Relaxed structures from a DFT study of Cd on Si's site at the Frank partial of interstitial type in Si (Fd-3m)

They can include metastable forms and reference structures, such as a clean host or a free molecule. Learned potentials proposed many of the starting structures, and made any amorphous part.

The defect in the dipole's cell (CdSi623), relaxed in r2SCAN:
624
Lattice="20.0514 -20.3168 -0.0005 20.2121 20.3168 -0.0013 0 0 15.3992" pbc="T T T"
Si 25.36 -12.389 0.021
Si 18.655 -9.751 0.023
Si 14.122 -9.159 0.009
Si 20.903 -9.005 0.041
Si 14.136 -6.768 0.046
Si 25.577 6.778 0.031
Si 18.8 9.024 0.035
Si 25.588 9.173 -0.002
Si 21.05 9.77 0.015
Si 14.336 12.404 0.015
Si 25.378 -10.044 0.056
Si 27.663 -9.511 0.097
Si 27.663 -7.125 0.11
Si 20.927 -6.654 0.077
Si 29.928 -6.535 0.119
Si 23.206 -5.967 0.094
Si 16.37 -5.896 0.069
Si 23.251 -3.591 0.129
Si 16.383 -3.516 0.118
Si 11.798 -2.811 0.123
Si 18.661 -2.736 0.125
Si 21.045 2.751 0.12
Si 27.941 2.826 0.098
Si 23.328 3.526 0.104
Si 16.453 3.606 0.136
Si 23.34 5.908 0.059
Si 16.497 5.982 0.096
Si 9.777 6.563 0.13
Si 18.777 6.672 0.075
Si 12.042 7.146 0.116
Si 12.039 9.529 0.097
Si 14.323 10.06 0.055
Si 29.945 -4.127 0.155
Si 25.541 -2.886 0.15
Si 25.569 -0.468 0.244
Si 18.713 -0.364 0.188
Si 20.989 0.378 0.183
Si 14.166 2.896 0.166
Si 9.757 4.166 0.178
Si 14.173 0.475 0.279
Si 11.911 -0.293 0.429
Si 27.844 0.323 0.389
Si 8.296 -1.338 1.477
Si 31.434 1.386 1.501
Si 6.008 -1.136 1.602
Si 33.753 -1.085 1.647
Si 5.943 1.125 1.659
Si 33.713 1.18 1.718
Si 3.832 1.956 1.745
Si 22.08 18.35 1.734
Si 19.737 -19.144 1.768
Si 6.385 -4.769 1.842
Si 8.502 -3.634 1.843
Si 35.85 -1.938 1.751
Si 37.804 1.986 1.751
Si 31.206 3.675 1.846
Si 22.128 16.008 1.835
Si 19.933 19.162 1.753
Si 24.116 -16.062 1.875
Si 17.565 -15.989 1.854
Si 19.759 -15.201 1.867
Si 26.443 -13.251 1.945
Si 13.087 -13.189 1.884
Si 19.758 -12.869 1.906
Si 15.27 -12.222 1.899
Si 21.992 -12.142 1.924
Si 15.277 -9.866 1.933
Si 10.813 -9.572 1.896
Si 10.857 -7.193 1.892
Si 33.332 -4.722 1.894
Si 35.626 -4.239 1.873
Si 6.361 4.74 1.901
Si 33.318 4.807 1.863
Si 28.859 7.2 1.875
Si 22.2 9.029 1.942
Si 28.897 9.583 1.886
Si 24.429 9.884 1.92
Si 17.702 12.166 1.911
Si 24.433 12.242 1.885
Si 19.939 12.886 1.895
Si 26.616 13.221 1.866
Si 13.253 13.266 1.938
Si 19.932 15.217 1.853
Si 28.742 -10.437 2.025
Si 22.014 -9.807 1.962
Si 24.289 -9.18 1.984
Si 17.506 -9.013 1.951
Si 31.001 -7.484 2.029
Si 24.31 -6.816 2.016
Si 17.522 -6.652 1.99
Si 26.59 -6.198 2.038
Si 12.978 -6.03 1.974
Si 19.784 -5.878 2.005
Si 12.966 -3.593 2.038
Si 19.817 -3.515 2.044
Si 15.227 -2.734 2.05
Si 24.489 2.749 2.034
Si 19.889 3.531 2.041
Si 26.754 3.605 2.014
Si 19.921 5.895 2.001
Si 26.735 6.042 1.961
Si 13.109 6.21 2.044
Si 22.186 6.666 1.98
Si 15.39 6.829 2.018
Si 8.695 7.499 2.039
Si 15.411 9.193 1.981
Si 17.685 9.827 1.955
Si 10.956 10.451 2.024
Si 26.627 -3.791 2.069
Si 28.904 -3.142 2.12
Si 22.107 -2.785 2.056
Si 22.145 -0.408 2.105
Si 17.571 0.423 2.119
Si 24.422 0.352 2.143
Si 17.599 2.8 2.063
Si 10.792 3.158 2.137
Si 13.071 3.802 2.081
Si 15.304 -0.339 2.176
Si 28.824 -0.706 2.404
Si 10.872 0.72 2.429
Si 8.817 -0.064 3.339
Si 30.863 0.084 3.326
Si 5.029 -1.928 3.548
Si 32.534 -1.585 3.549
Si 7.138 1.597 3.583
Si 20.752 -18.342 3.698
Si 2.874 -1.159 3.652
Si 36.847 -1.137 3.676
Si 2.837 1.154 3.674
Si 36.815 1.177 3.677
Si 34.666 1.949 3.654
Si 18.93 18.355 3.686
Si 20.832 -16 3.786
Si 23.048 -15.263 3.804
Si 16.47 -15.222 3.783
Si 16.435 -12.901 3.82
Si 23.08 -12.95 3.846
Si 18.647 -12.096 3.834
Si 11.957 -10.225 3.826
Si 9.709 -6.543 3.808
Si 5.181 -4.218 3.757
Si 9.726 -4.151 3.792
Si 32.245 -3.868 3.813
Si 7.442 3.881 3.823
Si 29.969 4.173 3.788
Si 34.513 4.241 3.778
Si 29.993 6.562 3.804
Si 32.125 7.73 3.809
Si 25.586 9.176 3.849
Si 27.748 10.242 3.813
Si 21.052 12.111 3.823
Si 27.788 12.608 3.795
Si 23.265 12.918 3.806
Si 16.615 12.961 3.839
Si 23.225 15.24 3.765
Si 16.644 15.274 3.798
Si 18.86 16.013 3.776
Si 25.358 -12.392 3.871
Si 25.373 -10.049 3.906
Si 18.651 -9.756 3.873
Si 27.658 -9.52 3.947
Si 14.118 -9.161 3.861
Si 20.9 -9.008 3.89
Si 14.135 -6.769 3.897
Si 20.923 -6.658 3.927
Si 23.202 -5.97 3.944
Si 16.369 -5.896 3.918
Si 23.338 5.91 3.909
Si 16.498 5.982 3.946
Si 18.778 6.673 3.923
Si 25.574 6.783 3.883
Si 18.8 9.025 3.883
Si 12.038 9.527 3.945
Si 21.05 9.77 3.864
Si 14.322 10.058 3.903
Si 14.336 12.402 3.864
Si 27.654 -7.138 3.96
Si 29.917 -6.554 3.97
Si 29.934 -4.158 4.009
Si 23.244 -3.594 3.98
Si 16.383 -3.516 3.967
Si 25.53 -2.885 4.002
Si 11.798 -2.813 3.973
Si 18.661 -2.736 3.972
Si 18.716 -0.364 4.032
Si 20.995 0.379 4.024
Si 21.044 2.752 3.968
Si 27.9 2.828 3.961
Si 14.166 2.896 4.015
Si 23.326 3.529 3.953
Si 16.454 3.606 3.985
Si 9.756 4.164 4.027
Si 9.776 6.561 3.979
Si 12.041 7.144 3.965
Si 25.522 -0.463 4.109
Si 14.172 0.474 4.127
Si 27.779 0.309 4.25
Si 11.911 -0.294 4.277
Si 8.295 -1.337 5.325
Si 31.379 1.355 5.32
Si 6.007 -1.136 5.451
Si 33.727 -1.119 5.489
Si 5.937 1.125 5.517
Si 33.659 1.141 5.512
Si 19.743 -19.147 5.624
Si 35.838 -1.945 5.592
Si 3.824 1.954 5.607
Si 37.812 1.982 5.613
Si 22.085 18.348 5.589
Si 19.938 19.158 5.609
Si 24.115 -16.064 5.726
Si 17.562 -15.993 5.702
Si 19.756 -15.203 5.715
Si 13.082 -13.203 5.731
Si 15.266 -12.229 5.748
Si 10.857 -7.197 5.745
Si 6.385 -4.771 5.692
Si 33.326 -4.733 5.741
Si 35.621 -4.245 5.718
Si 8.501 -3.633 5.692
Si 31.19 3.651 5.69
Si 33.305 4.789 5.706
Si 28.844 7.212 5.739
Si 28.89 9.59 5.743
Si 24.433 12.243 5.736
Si 19.941 12.882 5.746
Si 26.616 13.218 5.717
Si 19.937 15.214 5.704
Si 22.131 16.006 5.687
Si 26.441 -13.254 5.796
Si 19.755 -12.872 5.755
Si 21.989 -12.146 5.774
Si 15.274 -9.872 5.782
Si 22.01 -9.811 5.812
Si 10.813 -9.578 5.754
Si 24.284 -9.185 5.833
Si 17.502 -9.018 5.801
Si 17.518 -6.656 5.839
Si 12.978 -6.032 5.826
Si 6.36 4.737 5.751
Si 26.724 6.045 5.817
Si 22.186 6.667 5.832
Si 22.199 9.029 5.792
Si 15.411 9.192 5.831
Si 17.687 9.82 5.808
Si 24.429 9.885 5.773
Si 17.706 12.155 5.767
Si 13.25 13.258 5.788
Si 28.739 -10.443 5.875
Si 30.999 -7.496 5.878
Si 24.304 -6.822 5.865
Si 26.584 -6.206 5.887
Si 19.779 -5.882 5.855
Si 26.617 -3.799 5.917
Si 12.967 -3.594 5.888
Si 19.81 -3.519 5.894
Si 22.097 -2.788 5.907
Si 15.227 -2.735 5.899
Si 24.471 2.748 5.89
Si 17.599 2.8 5.912
Si 19.889 3.532 5.891
Si 26.731 3.607 5.878
Si 13.071 3.802 5.931
Si 19.921 5.897 5.852
Si 13.109 6.209 5.893
Si 15.39 6.828 5.868
Si 8.693 7.495 5.889
Si 10.954 10.442 5.873
Si 28.893 -3.155 5.965
Si 22.119 -0.411 5.96
Si 15.304 -0.339 6.023
Si 17.572 0.423 5.965
Si 24.382 0.351 6.002
Si 10.792 3.157 5.987
Si 28.801 -0.716 6.245
Si 10.875 0.719 6.278
Si 8.822 -0.067 7.187
Si 30.839 0.077 7.171
Si 5.034 -1.927 7.399
Si 32.508 -1.597 7.393
Si 7.147 1.596 7.431
Si 34.635 1.939 7.441
Si 2.879 -1.159 7.503
Si 36.832 -1.145 7.52
Si 2.818 1.154 7.536
Si 36.788 1.167 7.522
Si 18.92 18.354 7.536
Si 20.725 -18.346 7.567
Si 20.826 -16.004 7.637
Si 16.464 -15.23 7.63
Si 5.18 -4.218 7.608
Si 9.725 -4.148 7.64
Si 29.964 4.164 7.635
Si 34.508 4.23 7.621
Si 27.787 12.61 7.649
Si 23.224 15.24 7.618
Si 16.643 15.273 7.644
Si 18.859 16.011 7.624
Si 23.044 -15.267 7.654
Si 23.075 -12.954 7.696
Si 16.43 -12.909 7.668
Si 25.355 -12.397 7.721
Si 18.643 -12.102 7.684
Si 11.961 -10.241 7.681
Si 18.647 -9.761 7.722
Si 14.118 -9.167 7.712
Si 20.895 -9.014 7.74
Si 14.134 -6.774 7.747
Si 9.707 -6.538 7.657
Si 32.234 -3.881 7.66
Si 7.443 3.881 7.673
Si 29.993 6.554 7.654
Si 25.573 6.783 7.743
Si 32.132 7.707 7.666
Si 18.8 9.025 7.738
Si 25.585 9.176 7.702
Si 21.05 9.769 7.715
Si 27.746 10.244 7.671
Si 21.052 12.11 7.675
Si 14.335 12.401 7.715
Si 23.265 12.918 7.658
Si 16.614 12.96 7.689
Si 25.369 -10.055 7.756
Si 27.654 -9.527 7.796
Si 27.647 -7.147 7.807
Si 20.918 -6.663 7.776
Si 29.911 -6.568 7.815
Si 23.195 -5.976 7.793
Si 16.368 -5.9 7.769
Si 23.234 -3.6 7.829
Si 16.381 -3.519 7.817
Si 25.518 -2.896 7.849
Si 11.798 -2.811 7.822
Si 18.658 -2.739 7.824
Si 21.039 2.752 7.822
Si 27.89 2.823 7.816
Si 23.321 3.529 7.812
Si 16.455 3.606 7.835
Si 23.336 5.91 7.763
Si 16.498 5.982 7.796
Si 9.777 6.561 7.83
Si 18.778 6.672 7.776
Si 12.041 7.143 7.815
Si 12.038 9.524 7.795
Si 14.322 10.057 7.754
Si 29.922 -4.176 7.851
Si 18.705 -0.366 7.884
Si 20.977 0.379 7.877
Si 14.167 2.897 7.865
Si 9.757 4.164 7.877
Si 25.496 -0.473 7.951
Si 14.176 0.475 7.978
Si 11.914 -0.293 8.127
Si 27.745 0.295 8.084
Si 8.298 -1.337 9.176
Si 31.337 1.344 9.169
Si 6.011 -1.136 9.302
Si 33.706 -1.122 9.319
Si 33.625 1.14 9.317
Si 35.823 -1.942 9.441
Si 5.947 1.125 9.362
Si 22.085 18.351 9.435
Si 19.687 -19.146 9.489
Si 6.385 -4.768 9.542
Si 8.502 -3.633 9.543
Si 3.836 1.955 9.451
Si 37.733 1.974 9.487
Si 31.188 3.645 9.535
Si 22.127 16.009 9.537
Si 19.937 19.161 9.453
Si 24.115 -16.063 9.576
Si 17.55 -16.002 9.552
Si 19.748 -15.211 9.565
Si 26.441 -13.253 9.645
Si 13.093 -13.231 9.592
Si 19.748 -12.88 9.606
Si 15.265 -12.239 9.599
Si 21.983 -12.152 9.624
Si 15.274 -9.879 9.634
Si 10.812 -9.571 9.598
Si 10.856 -7.192 9.59
Si 33.327 -4.73 9.587
Si 35.62 -4.244 9.563
Si 6.36 4.739 9.601
Si 33.319 4.747 9.57
Si 28.855 7.201 9.597
Si 22.199 9.029 9.644
Si 28.895 9.584 9.596
Si 24.427 9.885 9.625
Si 17.702 12.166 9.622
Si 24.433 12.243 9.587
Si 19.94 12.883 9.596
Si 26.615 13.222 9.568
Si 13.249 13.26 9.638
Si 19.933 15.214 9.554
Si 28.739 -10.441 9.726
Si 22.004 -9.818 9.662
Si 24.278 -9.193 9.683
Si 17.501 -9.022 9.651
Si 30.999 -7.496 9.727
Si 24.295 -6.832 9.715
Si 17.517 -6.659 9.69
Si 26.573 -6.221 9.735
Si 12.978 -6.029 9.674
Si 19.778 -5.885 9.705
Si 12.966 -3.593 9.737
Si 19.809 -3.521 9.745
Si 15.227 -2.734 9.749
Si 24.479 2.744 9.742
Si 19.887 3.53 9.744
Si 26.747 3.6 9.748
Si 19.92 5.895 9.704
Si 26.733 6.039 9.67
Si 13.109 6.21 9.744
Si 22.185 6.667 9.685
Si 15.39 6.829 9.718
Si 8.694 7.496 9.74
Si 15.411 9.193 9.682
Si 17.684 9.827 9.661
Si 10.955 10.443 9.723
Si 26.599 -3.821 9.763
Si 28.87 -3.185 9.799
Si 22.095 -2.791 9.759
Si 22.108 -0.413 9.808
Si 24.367 0.347 9.845
Si 17.571 0.423 9.82
Si 17.598 2.8 9.764
Si 10.793 3.158 9.837
Si 13.072 3.802 9.781
Si 15.304 -0.338 9.876
Si 28.751 -0.763 10.05
Si 10.876 0.72 10.128
Si 8.823 -0.066 11.038
Si 30.764 0.015 10.986
Si 5.032 -1.927 11.248
Si 32.49 -1.58 11.23
Si 7.148 1.597 11.281
Si 34.476 1.809 11.339
Si 20.741 -18.344 11.396
Si 2.877 -1.159 11.352
Si 36.857 -1.143 11.35
Si 2.83 1.154 11.372
Si 36.688 1.16 11.408
Si 18.937 18.351 11.381
Si 20.827 -16.002 11.486
Si 16.444 -15.266 11.483
Si 23.045 -15.264 11.503
Si 23.077 -12.951 11.545
Si 16.417 -12.932 11.521
Si 18.632 -12.116 11.534
Si 11.965 -10.22 11.522
Si 9.709 -6.54 11.506
Si 5.18 -4.216 11.457
Si 9.727 -4.149 11.49
Si 32.248 -3.871 11.51
Si 7.444 3.882 11.523
Si 34.494 4.141 11.503
Si 30.009 4.17 11.503
Si 30.026 6.561 11.511
Si 32.14 7.74 11.506
Si 27.746 10.246 11.519
Si 21.051 12.111 11.525
Si 27.787 12.611 11.497
Si 23.264 12.919 11.508
Si 16.609 12.978 11.546
Si 23.224 15.242 11.467
Si 16.631 15.299 11.505
Si 18.856 16.012 11.475
Si 25.357 -12.393 11.571
Si 25.373 -10.05 11.606
Si 18.642 -9.771 11.573
Si 27.657 -9.52 11.647
Si 14.123 -9.156 11.56
Si 20.891 -9.02 11.59
Si 14.137 -6.766 11.595
Si 20.914 -6.669 11.627
Si 23.192 -5.984 11.644
Si 16.371 -5.895 11.618
Si 23.338 5.908 11.612
Si 16.497 5.982 11.647
Si 18.777 6.672 11.625
Si 25.575 6.781 11.589
Si 18.8 9.024 11.587
Si 25.586 9.175 11.552
Si 12.038 9.528 11.647
Si 21.049 9.77 11.566
Si 14.323 10.059 11.604
Si 14.335 12.403 11.564
Si 27.653 -7.138 11.658
Si 29.919 -6.558 11.664
Si 29.934 -4.161 11.692
Si 23.23 -3.61 11.681
Si 16.382 -3.515 11.667
Si 25.511 -2.911 11.698
Si 11.799 -2.811 11.672
Si 18.66 -2.736 11.675
Si 18.712 -0.364 11.738
Si 20.987 0.378 11.735
Si 21.042 2.751 11.672
Si 27.941 2.79 11.678
Si 14.166 2.897 11.716
Si 23.324 3.526 11.66
Si 16.454 3.606 11.686
Si 9.757 4.165 11.727
Si 9.777 6.563 11.68
Si 12.042 7.145 11.666
Si 25.469 -0.499 11.787
Si 14.174 0.475 11.829
Si 27.704 0.293 11.89
Si 11.913 -0.294 11.978
Si 30.383 1.356 12.921
Si 8.297 -1.338 13.025
Si 33.711 -1.053 13.108
Si 6.009 -1.136 13.151
Si 5.945 1.126 13.21
Si 19.716 -19.144 13.31
Si 35.829 -1.866 13.278
Si 3.834 1.956 13.296
Si 37.773 1.977 13.301
Si 22.084 18.351 13.286
Si 19.937 19.163 13.304
Si 24.116 -16.062 13.425
Si 17.556 -15.997 13.405
Si 19.751 -15.205 13.415
Si 13.113 -13.161 13.426
Si 15.285 -12.205 13.448
Si 10.814 -9.572 13.446
Si 10.858 -7.193 13.441
Si 6.385 -4.769 13.391
Si 33.322 -4.727 13.442
Si 35.598 -4.189 13.416
Si 8.502 -3.634 13.392
Cd 32.982 1.432 13.396
Si 31.29 3.616 13.383
Si 33.353 4.842 13.417
Si 28.857 7.208 13.434
Si 28.895 9.588 13.441
Si 24.433 12.244 13.436
Si 19.939 12.885 13.446
Si 26.616 13.222 13.417
Si 19.933 15.217 13.405
Si 22.128 16.008 13.386
Si 26.443 -13.251 13.495
Si 19.753 -12.873 13.455
Si 21.989 -12.144 13.473
Si 15.288 -9.854 13.481
Si 22.012 -9.808 13.512
Si 24.289 -9.179 13.533
Si 17.511 -9.007 13.501
Si 17.524 -6.648 13.539
Si 12.979 -6.029 13.524
Si 6.361 4.74 13.451
Si 26.74 6.032 13.51
Si 22.185 6.667 13.532
Si 22.199 9.029 13.493
Si 15.411 9.193 13.531
Si 17.685 9.824 13.508
Si 24.428 9.886 13.472
Si 17.703 12.162 13.467
Si 13.253 13.262 13.488
Si 28.741 -10.437 13.576
Si 31.001 -7.485 13.579
Si 24.313 -6.814 13.565
Si 26.596 -6.191 13.586
Si 19.784 -5.878 13.556
Si 26.635 -3.78 13.614
Si 12.967 -3.593 13.587
Si 19.814 -3.515 13.595
Si 28.924 -3.128 13.644
Si 22.1 -2.788 13.61
Si 15.227 -2.734 13.6
Si 24.487 2.74 13.586
Si 17.599 2.8 13.614
Si 19.888 3.53 13.593
Si 26.754 3.589 13.572
Si 13.071 3.802 13.631
Si 19.921 5.895 13.553
Si 13.109 6.21 13.594
Si 15.389 6.829 13.568
Si 8.695 7.499 13.589
Si 10.955 10.45 13.575
Si 22.13 -0.412 13.667
Si 15.304 -0.339 13.726
Si 24.4 0.343 13.708
Si 17.571 0.423 13.671
Si 10.792 3.158 13.687
Si 28.867 -0.657 13.884
Si 10.874 0.72 13.978
Si 8.821 -0.067 14.888
Si 30.984 0.137 14.875
Si 5.032 -1.927 15.098
Si 32.613 -1.569 15.076
Si 7.146 1.597 15.13
Si 20.74 -18.343 15.239
Si 2.877 -1.158 15.201
Si 36.837 -1.12 15.225
Si 2.829 1.156 15.218
Si 36.774 1.191 15.224
Si 34.627 1.958 15.209
Si 18.919 18.36 15.228
Si 20.829 -16.001 15.335
Si 16.473 -15.213 15.338
Si 5.18 -4.216 15.307
Si 9.726 -4.149 15.34
Si 30.017 4.153 15.31
Si 34.523 4.249 15.342
Si 30.019 6.546 15.338
Si 27.787 12.611 15.346
Si 23.224 15.241 15.316
Si 16.631 15.3 15.336
Si 18.855 16.018 15.323
Si 23.047 -15.262 15.353
Si 16.44 -12.893 15.37
Si 23.08 -12.948 15.395
Si 18.651 -12.091 15.385
Si 11.962 -10.226 15.373
Si 9.708 -6.54 15.356
Si 32.262 -3.853 15.361
Si 7.444 3.881 15.372
Si 32.137 7.731 15.352
Si 27.747 10.246 15.365
Si 21.052 12.111 15.374
Si 23.265 12.919 15.357
Si 16.609 12.979 15.381
